clean Ta(110), C atom (bonded to 3 H and Si, and to Ta of the surface) of intact adsorbed SiMe3(NHSiMe3), adsorbed at a surface density of 0.81 × 10¹⁴ per cm² by r²SCAN ΔSCF on r²SCAN+rVV10 geometries (remark: not checked against measurements) → core-level C 1s binding-energy shift (relative to C bonded to 3 H and Si in gaseous SiMe3(NHSiMe3), after adding the adsorbate-free surface's work function) -0.66 eV, initial-state part of the C 1s shift (relative to C bonded to 3 H and Si in gaseous SiMe3(NHSiMe3), after adding the adsorbate-free surface's work function) 2.18 eV, final-state (screening) part of the C 1s shift (relative to C bonded to 3 H and Si in gaseous SiMe3(NHSiMe3), after adding the adsorbate-free surface's work function) -2.84 eV
amorphous SiO2 surface with F at an areal density of 4.1 atoms/nm², C atom (in CF2; bonded to 2 F, and to O and Si of the surface) of reacted CF2 (inserted into a surface Si-O bond), adsorbed at a surface density of 0.69 × 10¹⁴ per cm² by r²SCAN ΔSCF on r²SCAN+rVV10 geometries (remark: not checked against measurements; one small patch, and a learned potential made the glass; the surface is metastable, as it has a lower form; other products may be lower) → carbon 1s core-electron binding energy shift (ΔCEBE) from C bonded to 2 F in gaseous CF2 -1.54 eV, C 1s initial-state shift vs. C bound to 2 F in CF2(g) 0.96 eV, final-state effect on the C 1s core-electron binding energy shift from C bonded to 2 F in gaseous CF2 -2.50 eV
hydroxylated rutile SnO2(110) with surface densities of 4.7 terminal and 4.7 bridging OH per nm², C atom (in C2F3O2; bonded to 2 O and C) of the adsorbed product of the step OH* + CF3COOH → O2CCF3* + H2O, adsorbed at a surface density of 0.78 × 10¹⁴ per cm² by PBEsol ΔSCF on r²SCAN+rVV10 geometries (remark: not checked against measurements; the product may have lower forms; less sure, as electrons probably drifted into a level that the hole pulls down) → C 1s core-level shift (CLS) from the line of C with bonds to 2 O and to C in gas-phase CF3COOH -2.26 eV
bare Mo(110), C atom (bonded to H, 2 C and Ru, and to Mo of the surface; C-C 1.44 to 1.49 Å, C-Ru 2.18 Å, C-surface Mo 2.46 Å) of intact adsorbed (benzene)(1,3-cyclohexadiene)ruthenium, coverage 0.89 per nm² by PBEsol ΔSCF on r²SCAN+rVV10 geometries (remark: not checked against measurements; partly dissociated, with a bond stretched by over 18%) → core-level C 1s binding-energy shift (relative to C bonded to H, 2 C and Ru in gaseous Ru(C6H6)(chd), 1.42, 1.43 and 2.13 Å from its heavy neighbours, after adding the adsorbate-free surface's work function) -0.36 eV
p(2×2)-O/Ir(111) (0.25 ML, fcc hollow), C atom (bonded to 2 H, N and C; C-N 1.39 Å, C-C 1.51 Å) of intact adsorbed SiH3(NEt2), adsorbed at a surface density of 0.98 × 10¹⁴ per cm² by RPBE ΔSCF on r²SCAN+rVV10 geometries (remark: not checked against measurements; at best metastable, as a reacted form is lower) → core-level C 1s binding-energy shift (relative to C bonded to 2 H, N and C in gaseous SiH3(NEt2), after adding the adsorbate-free surface's work function) -1.03 eV
m-ZrO2, complex of a Ta-for-Zr substitution and a C-for-O substitution (Ta_Zr–C_O), charge -1, on the O site with 4 Zr at 2.15 to 2.27 Å, atom: C with 1 Ta at 1.98 Å and 3 Zr at 2.18 to 2.24 Å, part of the defect by PBEsol ΔSCF on r²SCAN geometries (remark: such values missed their lab check; less sure, as charge may have moved towards the hole) → C 1s core-level binding energy shift relative to interstitial C in charge state +4 -10.57 eV
OH/H-terminated Ge(100)-(2×1) (one of each per dimer, all OH on the same side of the dimer row), C atom (in C9H21O3Ti; bonded to H, O and 2 C; one of 3 alike) of the adsorbed product of the step O-H* + Ti(OiPr)4 → O-Ti(OiPr)3* + iPrOH, adsorbed at a surface density of 0.78 × 10¹⁴ per cm² by r²SCAN ΔSCF on r²SCAN+rVV10 geometries (remark: not checked against measurements; the product may have lower forms) → core-level C 1s binding-energy shift (relative to C bonded to H, O and 2 C in gaseous Ti(OiPr)4) -0.48 eV, initial-state part of the C 1s shift (relative to C bonded to H, O and 2 C in gaseous Ti(OiPr)4) 0.50 eV, final-state (screening) part of the C 1s shift (relative to C bonded to H, O and 2 C in gaseous Ti(OiPr)4) -0.98 eV
surface-hydroxylated m-HfO2(-111) (2.3 OH_t and 2.3 OH_br per nm²), C atom (bonded to H, 2 C and Hf; one of 8 alike) of intact adsorbed Hf(MeCp)2Me(OMe), adsorbed at a surface density of 0.76 × 10¹⁴ per cm² by PBEsol ΔSCF on r²SCAN+rVV10 geometries (remark: not checked against measurements) → core-level C 1s binding-energy shift (relative to C bonded to H, 2 C and Hf in gaseous Hf(MeCp)2Me(OMe), a mean over 8 such atoms) -0.29 eV